DFT results

Within r2SCAN meta-GGA, As6 Ga4 In3 P1 in Cm, no. 8 is found to have a formation energy of -0.41 eV/atom.
Within MACE-MPA-0 (machine-learned potential), Bi1 Ga2 Nb4 Rh4 Sb1 in I4̄, no. 82 (lattice fixed to that of Nb₄Co₄Ga₂BiSb) (remark: without LO-TO splitting) is found to have a highest zone-center phonon of 316 cm-1.
Within GGA-PBEsol, HfS in I41md (-1% biaxial strain in the (001) plane) is found to have a calculated band gap of 0.00 eV.
Al1 B2 N2 P1 in I4̄m2, no. 119 (at a pressure of 20 GPa) was studied in PET-OMat-S (machine-learned potential), where its volume equals 8.7 Å³/atom.
Ca1 Ni1 Si2 Zn1 in I4̄m2, no. 119 was studied in DFT-LDA, where its calculated band gap equals 0.00 eV.
Au1 Cs3 I2 in I4/mmm, no. 139 was studied in r2SCAN-L, where its volume equals 55.3 Å³/atom.
Hg1 Pb3 S3 Se1 in R3m, no. 160 was studied in MACE-MPA-0 (machine-learned potential) (remark: without LO-TO splitting), where its highest zone-center phonon equals 239 cm-1.
Hf1 Nb2 Ta2 in C2/m, no. 12 was studied in r2SCAN meta-GGA, where its volume equals 18.8 Å³/atom.
Within HSE06 hybrid DFT, Ga3Al2AsSb4 in Imm2 (remark: without LO-TO splitting) is found to have a highest zone-center phonon of 350 cm-1.
Within PBEsol+U, In1 O4 V1 in I4₁/a, no. 88 is found to have a calculated smallest direct gap of 1.942 eV.
B2 Mo1 Sc1 in Amm2, no. 38 was studied in SevenNet-l3i5 (machine-learned potential) (remark: without LO-TO splitting), where its highest zone-center phonon equals 705 cm-1.
Within HSE06 hybrid DFT, Hg2 Mg1 Se1 Te2 in Imm2, no. 44 (at a pressure of 3 GPa) is found to have a calculated band gap of 0.87 eV.